Simulation summary

compound; space group; method; m* of holes at 2° from the normal to (100) [m_e]; hole eff. mass (2° from c) [m_e]; hole effective mass along the b axis [m_e]
RbTiI3; C2/m, #12; r2SCAN+U+rVV10; 3.7; 9.2; 10